Simulation summary

Crystal & Space group & Case & Theory & Remark & Result \\
\hline
C$_{3}$H$_{4}$BN$_{2}$Cl$_{3}$ & #2 & substitutional O on the Cl site, 2i site at (0.26, 0.25, 0.94) & r²SCAN+rVV10 with HSE06 band edges & - & donor level (0/+) above E$_{v}$ 0.70 eV; donor level (0/+) below E$_{c}$ 4.99 eV; acceptor level (-/0) above E$_{v}$ 1.33 eV; acceptor level (-/0) below E$_{c}$ 4.36 eV \\
PtGe$_{2}$ & #58 & dilute substitutional B on the Ge site & r2SCAN meta-GGA & - & enthalpy of solution at saturation 1.87 eV; solute misfit volume -3.9 Å³ per solute atom \\
baddeleyite-type HfO$_{2}$ & - & substitutional Ba on the Hf site complexed with substitutional Si on the Hf site & HSE06 hybrid DFT & the host may rearrange around Ba_Hf–Si_Hf(0) & magnetic moment (q = 0) 0 Bohr magnetons \\
matlockite-type SrClF & - & vacant Cl site, in the growth regime where the defect forms most readily & r²SCAN with HSE06 band edges & - & formation energy E$_{f}$ of the defect with charge +1 for a Fermi level at the top of the valence band -5.03 eV; formation energy E$_{f}$ of the defect with charge 0 for a Fermi level at the top of the valence band 0.50 eV; formation energy E$_{f}$ of the defect with charge -1 for a Fermi level at the top of the valence band 7.10 eV \\
V$_{3}$Ga$_{2}$MgO$_{8}$ (100) surface & #12 & top layer Ga, then V$_{2}$O$_{4}$, from the bulk band edges & r2SCAN meta-GGA & - & IP 4.1 eV \\
telluronevskite (Bi$_{3}$TeSe$_{2}$) & - & neutral vacant Bi site, Wyckoff 2d, x = 1/3, y = 2/3, z = 0.29, bismuth-rich growth & r²SCAN+rVV10 & - & unrelaxed defect formation energy 1.61 eV \\
orthorhombic GaAgS$_{2}$ & - & substitutional Si on the Ga site, in the growth regime where the defect forms most readily & r²SCAN with HSE06 band edges & - & formation energy E$_{f}$ of the defect with charge +1 for a Fermi level at the top of the valence band -0.79 eV; formation energy E$_{f}$ of the defect with charge 0 for a Fermi level at the top of the valence band 1.56 eV; formation energy E$_{f}$ of the defect with charge -1 for a Fermi level at the top of the valence band 4.18 eV \\
KB$_{21}$H$_{18}$ & #5 & vacant H site, 4c site at fractional coordinates (0.24, 0.78, 0.23), chemical potentials from the compound's predicted decomposition products & r²SCAN with HSE06 band edges & - & ΔH$_{f}$ (E$_{F}$ = E$_{VBM}$ + E$_{g}$/2) 1.41 eV \\
Ba3SiS5 & Pnma & (011) surface, ending in S over Ba & r²SCAN+rVV10 & - & mean of the two principal surface stresses (tension positive) 0.3 N/m \\
ZnGaInO$_{4}$ & #10 & substitutional Sn on the Ga site complexed with a vacant In site, atomically ordered alloy & HSE06 hybrid DFT & Sn_Ga–v_In(-1) can rearrange into a lower defect; Sn_Ga–v_In(-2) can rearrange into a lower defect; Sn_Ga–v_In can rearrange into a lower defect & double acceptor level (2-/-) above E$_{v}$ 1.20 eV; double acceptor level (2-/-) below E$_{c}$ 1.79 eV \\
GaAgGeSe$_{4}$ (110) surface & #82 & top layer Se, then Ge, from the bulk band edges & HSE06 hybrid DFT & - & IP 6.4 eV \\
ZnCN$_{2}$ & #122 & substitutional In on the Zn site & HSE06 hybrid DFT & - & transition level (-/+) above E$_{v}$ 3.11 eV; transition level (-/+) below E$_{c}$ 1.81 eV \\